Calculated properties

At the r2SCAN+rVV10 level, C12H15Cl3NO5P in P2_1 shows a nearest neighbours (C–H) of 1.08 Å, a nearest neighbours (C–O) of 1.22 Å, a nearest neighbours (C–C) of 1.33 Å, a nearest neighbours (C–N) of 1.34 Å, a nearest neighbours (P–O) of 1.47 Å and a nearest neighbours (C–Cl) of 1.77 Å.